{"formula": "hydrolytic splitting of the Ge–Ge bond of the Ge model cluster Ge(GeH3)3-GeH3 in water with the help of H3PO4", "case": "3 further explicit waters, etchant at 1 mol/L, direct path with no adduct", "xc": "r2SCAN-D4/SMD//B3LYP-D4", "remark": "this method missed its lab check", "G(reactant complex) − G(separated reactants) at 25 °C [kJ mol⁻¹]": 26.9, "free energy of TS1 (forming Ge-O, breaking Ge-Ge) relative to isolated reactants at 25 °C [kJ mol⁻¹]": 182.2, "G_rel of the intermediate after bond scission and attachment of a new group to the center (25 °C, reference: separated reactants) [kJ mol⁻¹]": 165.1}
{"formula": "cleavage of the Si–O bond by H3PO4 in water for the Si(OSiH3)(OH)2-OSiH3 cluster model of SiO2", "case": "4 further explicit waters, etchant at 1 mol/L, associative path", "xc": "LC-ωPBE-D3(BJ)/SMD//B3LYP-D4", "remark": "this method missed its lab check", "G(reactant complex) − G(separated reactants) at 25 °C [kJ mol⁻¹]": 16.1, "first transition-state free energy referenced to the reactants at infinite separation (silicon–oxygen bond formation, 25 °C) [kJ mol⁻¹]": 53.6, "ΔG for forming the first intermediate, an adduct, from the separate reactants at 25 °C [kJ mol⁻¹]": 48.0, "Gibbs free energy of the second intermediate (adduct) relative to the separated reactants at 25 °C [kJ mol⁻¹]": 64.5, "Gibbs free energy change from the separated reactants to the product complex at 25 °C [kJ mol⁻¹]": 28.3}
{"formula": "H3O⁺-assisted hydrolysis of In(OH)2(H2O)–AsH2 (a cluster mimicking InAs) at the In–As bond in water", "case": "no further explicit waters, etchant at 1 mol/L, hydrolysis", "xc": "DLPNO-CCSD(T)/CBS//B3LYP-D4 plus ωB97M-V/SMD solvation", "remark": "this method missed its lab check; includes the metal's uptake of water; the metal may hold too few waters; with so few waters the separated reactants lie too high, so the etchant seems too reactive", "G(reactant complex) − G(separated reactants) at 25 °C [kJ mol⁻¹]": -95.5, "free energy of the first TS referenced to the isolated reactants, 2 H transferred, T = 25 °C [kJ mol⁻¹]": 34.7, "Gibbs energy of the reaction intermediate referenced to the infinitely separated reactants (bond still intact, nothing newly coordinated to the metal except water, 25 °C) [kJ mol⁻¹]": -41.9, "Gibbs energy of the In–As cleavage transition state (TS2) at 25 °C measured from the reactants at infinite separation [kJ mol⁻¹]": -6.2, "Gibbs free energy change from the separated reactants to the product complex at 25 °C [kJ mol⁻¹]": -10.5}
{"formula": "aqueous cleavage of the Si-O bond of Si(OH)3-OGe(OH)3 (a cluster model of SiGe's oxide) by HF2⁻ with NH4⁺", "case": "3 further explicit waters, etchant at 1 mol/L, its parts already together, associative path", "xc": "PBE0-D3(BJ)/SMD//B3LYP-D4", "remark": "this method missed its lab check", "G(reactant complex) − G(separated reactants) at 25 °C [kJ mol⁻¹]": -5.6, "first transition-state free energy referenced to the reactants at infinite separation (silicon–fluorine bond formation, 25 °C) [kJ mol⁻¹]": 42.6, "ΔG for forming the first intermediate, an adduct, from the separate reactants at 25 °C [kJ mol⁻¹]": 24.1, "Gibbs free energy of the second intermediate (adduct) relative to the separated reactants at 25 °C [kJ mol⁻¹]": 30.5, "Gibbs free energy change from the separated reactants to the product complex at 25 °C [kJ mol⁻¹]": -5.7}
{"formula": "the aqueous cleavage of the Si-C bond of SiF3-CH2F (a cluster model of a low-k film, as made or after a plasma) by HF", "case": "3 further explicit waters, etchant at 1 mol/L, associative path", "xc": "ωB97M-V/C-PCM//B3LYP-D4", "remark": "this method missed its lab check", "G(reactant complex) − G(separated reactants) at 25 °C [kJ mol⁻¹]": 26.3, "Gibbs energy of the first transition state relative to the separated reactants (Si-F forms, Si-O forms and H transfer, 25 °C) [kJ/mol]": 76.0, "ΔG of the adduct intermediate with respect to the separate reactants at 25 °C [kJ mol⁻¹]": 36.4, "Gibbs energy at 25 °C of the second transition state, where the Si–C bond is cleaved and hydrogen is transferred, referenced to infinitely separated reactants [kJ mol⁻¹]": 133.5, "Gibbs free energy change from the separated reactants to the product complex at 25 °C [kJ mol⁻¹]": -96.7}
{"formula": "cleavage of the Si–N bond in the cluster model Si(OSiH3)3–NHSiH3 of silicon oxynitride by HF with HCl in water", "case": "3 further explicit waters, etchant at 1 mol/L, its parts already together, associative path", "xc": "LC-ωPBE-D3(BJ)/SMD//B3LYP-D4", "remark": "this method missed its lab check", "G(reactant complex) − G(separated reactants) at 25 °C [kJ mol⁻¹]": 15.3, "G_rel of the 1st TS (Si–F formation with 2-fold H transfer, 25 °C, separated reactants as reference) [kJ mol⁻¹]": 36.8, "ΔG of the adduct intermediate with respect to the separate reactants at 25 °C [kJ mol⁻¹]": -1.5, "Gibbs energy of the Si–N cleavage transition state (TS2) at 25 °C measured from the reactants at infinite separation [kJ mol⁻¹]": 15.9, "Gibbs free energy change from the separated reactants to the product complex at 25 °C [kJ mol⁻¹]": -58.5}
{"formula": "cleavage of the Si-O bond in Si(CF3)(OH)2-OSiH3 by aqueous HF2⁻, a cluster model for low-k dielectrics and silane monolayers", "case": "3 further explicit waters, etchant at 1 mol/L, associative path", "xc": "ωB97M-V/C-PCM//B3LYP-D4", "remark": "this method missed its lab check", "G(reactant complex) − G(separated reactants) at 25 °C [kJ mol⁻¹]": 1.6, "first transition-state free energy referenced to the reactants at infinite separation (silicon–fluorine bond formation, 25 °C) [kJ mol⁻¹]": 10.7, "ΔG for forming the first intermediate, an adduct, from the separate reactants at 25 °C [kJ mol⁻¹]": -12.6, "Gibbs free energy of the second intermediate (adduct) relative to the separated reactants at 25 °C [kJ mol⁻¹]": 16.8, "G(TS3, Si-O breaking) − ΣG(isolated reactants) at 25 °C [kJ mol⁻¹]": 19.6, "Gibbs free energy change from the separated reactants to the product complex at 25 °C [kJ mol⁻¹]": -25.2}
{"formula": "aqueous Si-Si bond oxidation by H2O2 with added HCl in the Si(SiH3)3-SiH3 cluster used to model silicon", "case": "3 further explicit waters, etchant at 1 mol/L, its parts already together, one-step oxidation", "xc": "ωB97M-V/C-PCM//B3LYP-D4", "remark": "this method missed its lab check", "G(reactant complex) − G(separated reactants) at 25 °C [kJ mol⁻¹]": 34.0, "TS free energy vs. isolated reactants (2 new Si-O bonds, Si-Si and O-O cleaved, 2 H transfers) at 25 °C [kJ mol⁻¹]": 133.9, "Gibbs free energy change from the separated reactants to the product complex at 25 °C [kJ mol⁻¹]": -450.1}